With r2SCAN + T-matrix and Boltzmann transport, we obtain for La_B in c-BAs (neutral, La relaxed off the site, 1e20 defects/cm³) (remark: this method missed its lab check; rough, as an atom is too loosely held to be harmonic; its structure depends on the supercell's size) an average inverse phonon lifetime due to defects at 1.5 THz of 14 ns⁻¹, an average inverse phonon lifetime due to defects at 2 THz of 9.7 ns⁻¹, an average inverse phonon lifetime due to defects at 3 THz of 110 ns⁻¹, an average inverse phonon lifetime due to defects at 4 THz of 140 ns⁻¹, an average inverse phonon lifetime due to defects at 6 THz of 99 ns⁻¹ and an average inverse phonon lifetime due to defects at 8 THz of 100 ns⁻¹. With r2SCAN + T-matrix and Boltzmann transport, we obtain for Cu_In in ZB InP (charge -2, no free-carrier scattering, 1e20 defects/cm³) (remark: this method missed its lab check on dopants that give free carriers; the defect's scattering is probably a little low; the change in the bonds probably reaches beyond the atoms calculated) an average inverse phonon lifetime due to defects at 0.5 THz of 0.018 ns⁻¹, an average inverse phonon lifetime due to defects at 1 THz of 0.45 ns⁻¹, an average inverse phonon lifetime due to defects at 1.5 THz of 4.6 ns⁻¹, an average inverse phonon lifetime due to defects at 2 THz of 31 ns⁻¹ and an average inverse phonon lifetime due to defects at 3 THz of 14 ns⁻¹. Calculations on Mo on Sn's site in rutile SnO2 in P42/mnm (charge +2, no free-carrier scattering, 1e20 defects/cm³) with PBEsol (partly with r2SCAN force constants) + T-matrix and Boltzmann transport (remark: the same calculation in r2SCAN missed its lab check on dopants that give free carriers; the defect's scattering is probably a little low; the change in the bonds probably reaches beyond the atoms calculated) yield an average inverse phonon lifetime due to defects at 1.5 THz of 2.6 ns⁻¹, an average inverse phonon lifetime due to defects at 2 THz of 80 ns⁻¹, an average inverse phonon lifetime due to defects at 3 THz of 69 ns⁻¹, an average inverse phonon lifetime due to defects at 4 THz of 65 ns⁻¹, an average inverse phonon lifetime due to defects at 6 THz of 81 ns⁻¹ and an average inverse phonon lifetime due to defects at 8 THz of 160 ns⁻¹. Calculations on Sc on C's site in 3C-SiC in F-43m (charge +1, Sc relaxed off the site, like an interstitial beside a vacancy, no free-carrier scattering, 1e20 defects/cm³) with r2SCAN + T-matrix and Boltzmann transport (remark: this method missed its lab check on dopants that give free carriers; the defect's scattering is probably a little low) yield an average inverse phonon lifetime due to defects at 2 THz of 0.58 ns⁻¹, an average inverse phonon lifetime due to defects at 3 THz of 3.6 ns⁻¹, an average inverse phonon lifetime due to defects at 4 THz of 17 ns⁻¹, an average inverse phonon lifetime due to defects at 6 THz of 300 ns⁻¹, an average inverse phonon lifetime due to defects at 8 THz of 250 ns⁻¹ and an average inverse phonon lifetime due to defects at 12 THz of 200 ns⁻¹. With PBEsol (partly with r2SCAN force constants) + T-matrix and Boltzmann transport, we obtain for Cl_O in monoclinic Ga2O3 (threefold (two octahedral Ga neighbors) O site, charge +1, no free-carrier scattering, 1e20 defects/cm³) (remark: the same calculation in r2SCAN missed its lab check on dopants that give free carriers; the defect's scattering is probably a little low; the longest shear waves are probably too slow) an average inverse phonon lifetime due to defects at 1 THz of 0.18 ns⁻¹. With PBEsol (partly with r2SCAN force constants) + T-matrix and Boltzmann transport, we obtain for B_i in diamond-cubic Ge (charge +1, no free-carrier scattering, 1e20 defects/cm³) (remark: the same calculation in r2SCAN missed its lab check on dopants that give free carriers; from a small supercell, whose images affect the defect strongly; the host's gap nearly or wholly closes in this functional; the force constants are rough) an average inverse phonon lifetime due to defects at 0.5 THz of 0.0095 ns⁻¹, an average inverse phonon lifetime due to defects at 1 THz of 0.30 ns⁻¹, an average inverse phonon lifetime due to defects at 1.5 THz of 7.3 ns⁻¹, an average inverse phonon lifetime due to defects at 2 THz of 45 ns⁻¹, an average inverse phonon lifetime due to defects at 3 THz of 100 ns⁻¹ and an average inverse phonon lifetime due to defects at 4 THz of 49 ns⁻¹. With r2SCAN + T-matrix and Boltzmann transport, we obtain for H_i in wurtzite AlN (charge -1, no free-carrier scattering, 1e20 defects/cm³) (remark: this method missed its lab check on dopants that give free carriers; the defect's scattering is probably a little low) an average inverse phonon lifetime due to defects at 2 THz of 0.15 ns⁻¹, an average inverse phonon lifetime due to defects at 3 THz of 0.73 ns⁻¹, an average inverse phonon lifetime due to defects at 4 THz of 2.1 ns⁻¹, an average inverse phonon lifetime due to defects at 6 THz of 9.0 ns⁻¹, an average inverse phonon lifetime due to defects at 8 THz of 42 ns⁻¹ and an average inverse phonon lifetime due to defects at 12 THz of 35 ns⁻¹. Calculations on Mg_Al in cubic AlP (charge -1, no free-carrier scattering, 1e20 defects/cm³) with r2SCAN + T-matrix and Boltzmann transport (remark: this method missed its lab check on dopants that give free carriers; the defect's scattering is probably a little low) yield an average inverse phonon lifetime due to defects at 1 THz of 0.043 ns⁻¹, an average inverse phonon lifetime due to defects at 1.5 THz of 0.23 ns⁻¹, an average inverse phonon lifetime due to defects at 2 THz of 0.89 ns⁻¹, an average inverse phonon lifetime due to defects at 3 THz of 16 ns⁻¹, an average inverse phonon lifetime due to defects at 4 THz of 71 ns⁻¹ and an average inverse phonon lifetime due to defects at 6 THz of 38 ns⁻¹. With HSE06 (partly with r2SCAN force constants) + T-matrix and Boltzmann transport, we obtain for Ti_In in zinc-blende InAs (charge +1, no free-carrier scattering, 1e20 defects/cm³) (remark: the same calculation in r2SCAN missed its lab check on dopants that give free carriers; the defect's scattering is probably a little low) an average inverse phonon lifetime due to defects at 0.5 THz of 0.11 ns⁻¹, an average inverse phonon lifetime due to defects at 1 THz of 3.1 ns⁻¹, an average inverse phonon lifetime due to defects at 1.5 THz of 24 ns⁻¹ and an average inverse phonon lifetime due to defects at 2 THz of 64 ns⁻¹. Calculations on H_O in wurtzite BeO (charge +1, no free-carrier scattering, 1e20 defects/cm³) with r2SCAN + T-matrix and Boltzmann transport (remark: this method missed its lab check on dopants that give free carriers; the defect's scattering is probably a little low) yield an average inverse phonon lifetime due to defects at 3 THz of 0.73 ns⁻¹, an average inverse phonon lifetime due to defects at 4 THz of 2.8 ns⁻¹, an average inverse phonon lifetime due to defects at 6 THz of 87 ns⁻¹, an average inverse phonon lifetime due to defects at 8 THz of 87 ns⁻¹, an average inverse phonon lifetime due to defects at 12 THz of 91 ns⁻¹ and an average inverse phonon lifetime due to defects at 16 THz of 110 ns⁻¹. Calculations on interstitial Zn in diamond cubic Si in Fd-3m (charge +1, 1 unpaired electron, no free-carrier scattering, 1e20 defects/cm³) with r2SCAN + T-matrix and Boltzmann transport (remark: this method missed its lab check on dopants that give free carriers; leaves out scattering by the defect's spin or reorientation) yield an average inverse phonon lifetime due to defects at 1 THz of 0.22 ns⁻¹, an average inverse phonon lifetime due to defects at 1.5 THz of 1.9 ns⁻¹, an average inverse phonon lifetime due to defects at 2 THz of 18 ns⁻¹, an average inverse phonon lifetime due to defects at 3 THz of 160 ns⁻¹, an average inverse phonon lifetime due to defects at 4 THz of 88 ns⁻¹ and an average inverse phonon lifetime due to defects at 6 THz of 110 ns⁻¹. Calculations on C_B in c-BP (neutral, 1 unpaired electron, 1e20 defects/cm³) with r2SCAN + T-matrix and Boltzmann transport (remark: this method missed its lab check; leaves out scattering by the defect's spin or reorientation; sensitive to a small gap between the defect's levels) yield an average inverse phonon lifetime due to defects at 1.5 THz of 0.0077 ns⁻¹, an average inverse phonon lifetime due to defects at 2 THz of 0.025 ns⁻¹, an average inverse phonon lifetime due to defects at 3 THz of 0.13 ns⁻¹, an average inverse phonon lifetime due to defects at 4 THz of 0.43 ns⁻¹, an average inverse phonon lifetime due to defects at 6 THz of 2.9 ns⁻¹ and an average inverse phonon lifetime due to defects at 8 THz of 9.9 ns⁻¹. With PBEsol (partly with r2SCAN force constants) + T-matrix and Boltzmann transport, we obtain for Se_Ge in zinc-blende GeSi in F-43m, #216 (ordered model, charge +1, 1 unpaired electron, no free-carrier scattering, 1e20 defects/cm³) (remark: the same calculation in r2SCAN missed its lab check on dopants that give free carriers; leaves out scattering by the defect's spin or reorientation; from a small supercell, whose images affect the defect strongly; the real, disordered material conducts heat much less well) an average inverse phonon lifetime due to defects at 0.5 THz of 0.054 ns⁻¹, an average inverse phonon lifetime due to defects at 1 THz of 1.0 ns⁻¹, an average inverse phonon lifetime due to defects at 1.5 THz of 7.3 ns⁻¹, an average inverse phonon lifetime due to defects at 2 THz of 52 ns⁻¹, an average inverse phonon lifetime due to defects at 3 THz of 41 ns⁻¹ and an average inverse phonon lifetime due to defects at 4 THz of 33 ns⁻¹. Calculations on Br_C in C in Fd-3m, #227 (charge +1, no free-carrier scattering, 1e20 defects/cm³) with r2SCAN + T-matrix and Boltzmann transport (remark: this method missed its lab check on dopants that give free carriers) yield an average inverse phonon lifetime due to defects at 4 THz of 4.5 ns⁻¹, an average inverse phonon lifetime due to defects at 6 THz of 76 ns⁻¹, an average inverse phonon lifetime due to defects at 8 THz of 840 ns⁻¹, an average inverse phonon lifetime due to defects at 12 THz of 160 ns⁻¹, an average inverse phonon lifetime due to defects at 16 THz of 160 ns⁻¹ and an average inverse phonon lifetime due to defects at 24 THz of 140 ns⁻¹. Calculations on As_O in rock-salt MgO (charge +1, 2 unpaired electrons, no free-carrier scattering, 1e20 defects/cm³) with PBEsol (partly with r2SCAN force constants) + T-matrix and Boltzmann transport (remark: the same calculation in r2SCAN missed its lab check on dopants that give free carriers; the defect's scattering is probably a little low; leaves out scattering by the defect's spin or reorientation) yield an average inverse phonon lifetime due to defects at 2 THz of 1.9 ns⁻¹, an average inverse phonon lifetime due to defects at 3 THz of 15 ns⁻¹, an average inverse phonon lifetime due to defects at 4 THz of 170 ns⁻¹, an average inverse phonon lifetime due to defects at 6 THz of 210 ns⁻¹, an average inverse phonon lifetime due to defects at 8 THz of 200 ns⁻¹ and an average inverse phonon lifetime due to defects at 12 THz of 270 ns⁻¹. With PBEsol (partly with r2SCAN force constants) + T-matrix and Boltzmann transport, we obtain for H_As in cubic GaAs (charge -2, H relaxed off the site, like an interstitial beside a vacancy, no free-carrier scattering, 1e20 defects/cm³) (remark: the same calculation in r2SCAN missed its lab check on dopants that give free carriers; the defect's scattering is probably a little low; from a small supercell, whose images affect the defect strongly; rough, as an atom is too loosely held to be harmonic; rough, as it relaxed to another structure than r2SCAN's; that move may be an artifact of one k-point; rough, as its distortion may be an artifact of one k-point) an average inverse phonon lifetime due to defects at 0.5 THz of 5.4 ns⁻¹, an average inverse phonon lifetime due to defects at 1 THz of 31 ns⁻¹, an average inverse phonon lifetime due to defects at 1.5 THz of 68 ns⁻¹, an average inverse phonon lifetime due to defects at 2 THz of 86 ns⁻¹, an average inverse phonon lifetime due to defects at 3 THz of 93 ns⁻¹ and an average inverse phonon lifetime due to defects at 4 THz of 200 ns⁻¹. With r2SCAN + T-matrix and Boltzmann transport, we obtain for a vanadium dopant on a Hf site in monoclinic HfO2 (charge +1, no free-carrier scattering, 1e20 defects/cm³) (remark: this method missed its lab check on dopants that give free carriers; the defect's scattering is probably a little low; the host's anharmonic force constants fit less well than usual) an average inverse phonon lifetime due to defects at 1.5 THz of 4.6 ns⁻¹, an average inverse phonon lifetime due to defects at 2 THz of 16 ns⁻¹, an average inverse phonon lifetime due to defects at 3 THz of 51 ns⁻¹, an average inverse phonon lifetime due to defects at 4 THz of 62 ns⁻¹, an average inverse phonon lifetime due to defects at 6 THz of 85 ns⁻¹ and an average inverse phonon lifetime due to defects at 8 THz of 140 ns⁻¹. Calculations on Si_Ga in hexagonal GaN (charge +1, no free-carrier scattering, 1e20 defects/cm³) with r2SCAN + T-matrix and Boltzmann transport (remark: this method missed its lab check on dopants that give free carriers; the defect's scattering is probably a little low) yield an average inverse phonon lifetime due to defects at 1 THz of 0.027 ns⁻¹, an average inverse phonon lifetime due to defects at 1.5 THz of 0.14 ns⁻¹, an average inverse phonon lifetime due to defects at 2 THz of 0.44 ns⁻¹, an average inverse phonon lifetime due to defects at 3 THz of 2.3 ns⁻¹, an average inverse phonon lifetime due to defects at 4 THz of 8.4 ns⁻¹ and an average inverse phonon lifetime due to defects at 6 THz of 49 ns⁻¹. With PBEsol (partly with r2SCAN force constants) + T-matrix and Boltzmann transport, we obtain for Cl_O in corundum (Al2O3) (charge +1, no free-carrier scattering, 1e20 defects/cm³) (remark: the same calculation in r2SCAN missed its lab check on dopants that give free carriers; the defect's scattering is probably a little low) an average inverse phonon lifetime due to defects at 2 THz of 0.32 ns⁻¹, an average inverse phonon lifetime due to defects at 3 THz of 1.8 ns⁻¹, an average inverse phonon lifetime due to defects at 4 THz of 7.7 ns⁻¹, an average inverse phonon lifetime due to defects at 6 THz of 120 ns⁻¹, an average inverse phonon lifetime due to defects at 8 THz of 130 ns⁻¹ and an average inverse phonon lifetime due to defects at 12 THz of 130 ns⁻¹. With r2SCAN + T-matrix and Boltzmann transport, we obtain for H on As's site in zinc-blende AlAs in F-43m (neutral, H relaxed off the site, like an interstitial beside a vacancy, 1e20 defects/cm³) (remark: this method missed its lab check) an average inverse phonon lifetime due to defects at 0.5 THz of 0.085 ns⁻¹, an average inverse phonon lifetime due to defects at 1 THz of 1.6 ns⁻¹, an average inverse phonon lifetime due to defects at 1.5 THz of 13 ns⁻¹, an average inverse phonon lifetime due to defects at 2 THz of 69 ns⁻¹, an average inverse phonon lifetime due to defects at 3 THz of 76 ns⁻¹ and an average inverse phonon lifetime due to defects at 4 THz of 93 ns⁻¹. Calculations on Ti on Zn's site in wurtzite ZnO in P63mc (charge +2, no free-carrier scattering, 1e20 defects/cm³) with PBEsol (partly with r2SCAN force constants) + T-matrix and Boltzmann transport (remark: the same calculation in r2SCAN missed its lab check on dopants that give free carriers; the defect's scattering is probably a little low) yield an average inverse phonon lifetime due to defects at 1.5 THz of 1.4 ns⁻¹, an average inverse phonon lifetime due to defects at 2 THz of 4.8 ns⁻¹, an average inverse phonon lifetime due to defects at 3 THz of 41 ns⁻¹ and an average inverse phonon lifetime due to defects at 4 THz of 53 ns⁻¹. With PBEsol (partly with r2SCAN force constants) + T-matrix and Boltzmann transport, we obtain for As on Zn's site in ZnInGaO4 in R3m (ordered model, charge +1, no free-carrier scattering, 1e20 defects/cm³) (remark: the same calculation in r2SCAN missed its lab check on dopants that give free carriers; the defect's scattering is probably a little low; the real, disordered material conducts heat much less well; rough, as it relaxed to another structure than r2SCAN's; that move may be an artifact of one k-point) an average inverse phonon lifetime due to defects at 0.5 THz of 0.21 ns⁻¹, an average inverse phonon lifetime due to defects at 1 THz of 5.5 ns⁻¹, an average inverse phonon lifetime due to defects at 1.5 THz of 120 ns⁻¹, an average inverse phonon lifetime due to defects at 2 THz of 160 ns⁻¹, an average inverse phonon lifetime due to defects at 3 THz of 66 ns⁻¹ and an average inverse phonon lifetime due to defects at 4 THz of 55 ns⁻¹. With HSE06 (partly with r2SCAN force constants) + T-matrix and Boltzmann transport, we obtain for Ti_B in BN in F-43m, #216 (charge +1, no free-carrier scattering, 1e20 defects/cm³) (remark: the same calculation in r2SCAN missed its lab check on dopants that give free carriers; the defect's scattering is probably a little low; from a small supercell, whose images affect the defect strongly) an average inverse phonon lifetime due to defects at 3 THz of 1.1 ns⁻¹, an average inverse phonon lifetime due to defects at 4 THz of 5.2 ns⁻¹, an average inverse phonon lifetime due to defects at 6 THz of 290 ns⁻¹, an average inverse phonon lifetime due to defects at 8 THz of 230 ns⁻¹, an average inverse phonon lifetime due to defects at 12 THz of 100 ns⁻¹ and an average inverse phonon lifetime due to defects at 16 THz of 120 ns⁻¹. Calculations on Si on P's site in zinc-blende GaP in F-43m (charge -1, no free-carrier scattering, 1e20 defects/cm³) with r2SCAN + T-matrix and Boltzmann transport (remark: this method missed its lab check on dopants that give free carriers; the defect's scattering is probably a little low) yield an average inverse phonon lifetime due to defects at 0.5 THz of 0.00078 ns⁻¹, an average inverse phonon lifetime due to defects at 1 THz of 0.014 ns⁻¹, an average inverse phonon lifetime due to defects at 1.5 THz of 0.095 ns⁻¹, an average inverse phonon lifetime due to defects at 2 THz of 0.57 ns⁻¹ and an average inverse phonon lifetime due to defects at 3 THz of 15 ns⁻¹.